Calculated properties

crystal & space group & system & theory & remark & result \\
\hline
Ga2AlN3 & P63mc, #186 & - & DFT (PBE) & - & E_rel (reference: P3m1 ordering, 17% unlike pairs) 0.866 meV atom⁻¹ \\
Sn3ZnO4 & Pmm2 & +1% biaxial strain in the (001) plane & PBE+D3(BJ) & - & largest O–ligand distance in the first coordination shell 2.258 Å; strain perpendicular to the (001) plane -0.516 % \\
In3ScO6 & R3, #146 & biaxially strained by -1.5% in the (0001) plane & MACE-MPA-0+D3(BJ) (machine-learned potential) & - & strain energy 5.479 meV atom⁻¹; ⟨σ_∥⟩ (tension positive) -4.614 GPa \\
full-Heusler NbFe2Al & - & biaxially strained by -1.5% in the (001) plane & DFT (PBEsol) & - & strain energy 8.732 meV atom⁻¹; ⟨σ_∥⟩ (tension positive) -7.139 GPa \\
MgCuNF & P3m1 & - & SevenNet-0 (machine-learned potential) & without LO-TO splitting & maximum zone-center phonon frequency (no LO-TO splitting) 737 cm^-1 \\
Si2CSn & Pmm2 & at 6 GPa & DFT (PBE) & - & cell volume per atom 16.8 Å^3/atom \\
Ag2Ga2SSe3 & P3m1, #156 & - & rev-vdW-DF2 & doubtful: it includes the strain energy of another functional's geometry & E_f -0.11 eV per atom \\
ordered WS0.5Se1.5 & - & 2D form, +3% in-plane uniaxial strain perpendicular to the shortest lattice vector, other dimensions fixed & SCAN & - & m_h* (harmonic average over directions) 0.374 m0; strain energy 10.82 meV atom⁻¹; uniaxial membrane stress (negative in compression) 3.740 N/m \\
TiSi2O6 & C2 & +1% biaxial strain in the (100) plane & MACE-MPA-0 (machine-learned potential) & - & cell volume per atom 15.5 Å^3/atom \\
ordered InSe0.75S0.25 & Pm-3m, #221 & +1.5% strain applied along the [111] axis & DFT (PBEsol) & - & D(E) averaged from about 0.2 eV below to about 0.2 eV above E_F 0.505 states/eV per atom; strain energy 0.357 meV atom⁻¹; uniaxial stress (tension positive) 0.453 GPa \\
RbSrBr2I & P4/mmm, #123 & - & PET-OMAD-S (machine-learned potential) & - & bulk modulus 16 GPa \\
Ba2FeNbO6 (BFN) & Amm2, #38 & spin-restricted & DFT (PBEsol) & doubtful: it includes the strain energy of another functional's geometry & total energy with respect to the ferromagnetically initialised solution 728.2 meV per Fe atom \\
Hf4CN2 & I-4m2, #119 & -1.5% strain applied along the [110] axis & DFT (PBE) & - & cell volume per atom 13.6 Å^3/atom \\
Pb3CdS4 & Pmmm, #47 & biaxially strained by +2% in the (001) plane & SevenNet-0 (machine-learned potential) & - & cell volume per atom 26.1 Å^3/atom \\
K2TaVO6 & Fm-3m & - & DFT (PBEsol) & - & ρ_calc 5.769 g/cm^3; average nearest-neighbor distance ⟨d_NN⟩ 2.070 Å; cell parameter a 7.761 Å; average nearest-neighbor distance at the 6-coordinate V site 1.888 Å \\
ordered ZnS0.5Se0.5 & Cm, #8 & biaxially strained by +0.5% in the (100) plane & DFT (PBEsol) & - & calculated bandgap energy 1.55 eV \\